DFT results

When a Cl atom (bonded to Al) of intact adsorbed AlCl3 on clean amorphous Al2O3 (at a coverage of 0.90/nm²) is calculated with r2SCAN on r2SCAN+rVV10 geometries (remark: one small patch, and a learned potential made the glass; partly dissociated, with a bond stretched by over 18%; a bond of the surface opens), the atoms-in-molecules (AIM) charge on Cl in the ground state is -0.80 e, the net Bader charge of the core-ionized chlorine atom, core-hole charge included is 0.05 e and the number of electrons gained by the adsorbate on core-hole formation from Bader analysis, which overestimates the charge transfer is 0.11.